compound; symmetry; functional; magnetic moment [μB/atom]
Ti-Ga-Zn compound Ti2GaZn3; R-3m; r2SCAN; 0.40